| Formula | Method | Calculated least direct gap [eV] |
|---|---|---|
| spinel cadmium chromium sulfide | PBE0 | 2.81 |